Computed values

crystal, space group, method, harmonic mean of the directional hole effective masses [m₀]
Ba₂InO₆V, Fm3̄m, DFT-PBEsol, 1.226